Simulation summary

LaScNiCu (Amm2, no. 38) / v2-sregTM (remark: doubtful) / mean magnitude of the group velocity on the Fermi surface 2.955 10⁵ m/s
CdNbCu4 (F-43m, no. 216) / vdW-DF-cx / mean atomic volume 13.7 Å^3/atom
MgZnO2 (P4/mmm, no. 123) / r2SCAN / mean atomic volume 9.5 Å^3/atom
ZrPdIn5 (P4/mmm) / PET-MAD-S 1.6 (machine-learned potential) (remark: without LO-TO splitting) / maximum zone-center phonon frequency (no LO-TO splitting) 170 1/cm